{"formula": "rock-salt PbSe", "sg": "Fm-3m", "measured": "a = 6.147 Å (300 K), density 8.1 g/cm³ (clausthalite, 288 K)", "xc": "PBE", "a-axis lattice constant [Å]": 6.212, "ρ [g/cm³]": 7.929, "⟨d_NN⟩ [Å]": 3.106, "average nearest-neighbor distance around Se (CN = 6) [Å]": 3.106}